DFT results

Task: estimate the HSE06 with spin–orbit coupling result for p-type conduction in rhombohedral MgPbF6 (R-3, No. 148) (remark: The holes are so heavy that they may hop rather than move in bands, which the calculation assumes).
Answer: Seebeck coefficient at 300 K (doping 1e+18 per cm³) 844 μV/K, Seebeck coefficient at 300 K (doping 1e+19 per cm³) 646 μV/K, Seebeck coefficient at 300 K (doping 1e+20 per cm³) 448 μV/K and Seebeck coefficient at 300 K (doping 1e+21 per cm³) 250 μV/K

Q: What does r2SCAN with spin–orbit coupling give for mobile electrons in zirconium thallium carbide MAX phase (remark: The undoped crystal's own electrons and holes change the coefficient by 10 μV/K or more up to 10²¹ per cm³ at 300 K, up to 10²¹ at 600 K and up to 10²¹ at 900 K, and the second set's often at heavier doping and lower temperature too. Those values, of which some even have their sign reversed, hang on the overlap, and on giving electrons and holes the same relaxation time. r2SCAN can close a real gap. HSE06 gives these bands no gap)?
A: The Seebeck coefficient at 300 K (doping 1e+18 per cm³) is 10 μV/K, the Seebeck coefficient at 300 K (doping 1e+19 per cm³) is 10 μV/K, the Seebeck coefficient at 300 K (doping 1e+20 per cm³) is 10 μV/K and the Seebeck coefficient at 300 K (doping 1e+21 per cm³) is 7 μV/K.